Simulation summary

When Cu substituting for Si at the B20 CoSi(001)/Ti-terminated TiN(111) coincidence interface (substituting for Si 1.1 Å from the interface plane, one solute atom per 1.15 nm², matched at 6:15 surface cells, rotated by 0°, TiN strained by 1.5% and -2.4%) is calculated with r2SCAN meta-GGA (remark: not checked against measurements; an idealized interface, with no sites tried inside the TiN; r2SCAN probably overstates its magnetism; the host has moments that may be an artifact; the interface was relaxed in a higher electronic state), the ΔE_seg from a substitutional site in bulk CoSi (negative = attractive) is -0.37 eV.